Computed values

crystal, functional, remark, result
Mo3B2(100) (P4/mbm) on BeTe(110) (F-43m), r2SCAN+rVV10, this method failed a lab check: work of separation, work per unit area to separate the interface into two free surfaces 1.99 J/m²
Im-3m W(110) on I41/amd YPO4(110), r2SCAN+rVV10, this method failed a lab check: work of separation, work per unit area to separate the interface into two free surfaces 1.36 J/m²
NaF(100) (Fm-3m) on WSe2(0001) (P63/mmc), r2SCAN+rVV10, -, work per unit area to separate the interface into two free surfaces 0.246 J/m²; shortest interfacial contact distance 3.21 Å; interface dipole -0.0712 eV
P6/mmm ScB2(10-11) on F-43m BN(110), r2SCAN+rVV10 with HSE06 band edges, this method failed a lab check: a barrier's change between two metals on one substrate, Φ_Bn 2.76 eV; Φ_Bp 3.03 eV
Cr(110)/Nb-terminated 211 MAX-structured Nb2AlC(0001) interface, r2SCAN+rVV10, -, reversible work per unit area to separate the interface into two free surfaces 4.58 J/m²; work of adhesion (capped at twice the metal surface energy) 4.58 J/m²; interfacial spacing d 2.42 Å
"interface of In0.25Ga0.75As0.3125Sb0.6875 with AlSb, (001) orientation, at the in-plane lattice constant of InAs", HSE06 + SOC, -, ΔE_c (AlSb relative to In0.25Ga0.75As0.3125Sb0.6875) 0.771 eV; ΔE_v (In0.25Ga0.75As0.3125Sb0.6875 relative to AlSb) 0.312 eV; theoretical band gap E_g of In0.25Ga0.75As0.3125Sb0.6875 0.336 eV; theoretical band gap E_g of AlSb 1.42 eV
AuBr(001) (P42/ncm) on a CuCrO2(1-102) (R-3m) substrate, r2SCAN+rVV10 with HSE06 band edges, -, ΔE_v (AuBr relative to CuCrO2) -0.253 eV; ΔE_c (AuBr relative to CuCrO2) -1.01 eV
"NbRh3(111) (Pm-3m) on Mg3Sb2(0001) (P-3m1), fit 2", r2SCAN+rVV10, -, shortest interfacial contact distance 2.65 Å; interface dipole 2.61 eV
Ni3Sn-type Ni3In, r²SCAN, -, G-modulus 65 GPa; Young modulus 173 GPa
ZnSiO3(010) (C2/c) on CuAlS2(101) (I-42d), r2SCAN+rVV10, -, work per unit area to separate the interface into two free surfaces 1.02 J/m²; shortest interfacial contact distance 1.73 Å; interface dipole -0.879 eV
Fm-3m NaF(100) on P-4m2 InGaP2(112) [zincblende (110)], r2SCAN+rVV10 with HSE06 band edges, -, ΔE_v (NaF relative to InGaP2) -4.44 eV; ΔE_c (NaF relative to InGaP2) 2.62 eV
NaScO2(10-14) (R-3m) on a Ca4P2O(001) (I4/mmm) substrate, r2SCAN+rVV10 with HSE06 band edges, -, ΔE_v (NaScO2 relative to Ca4P2O) -2.93 eV; ΔE_c (NaScO2 relative to Ca4P2O) 0.817 eV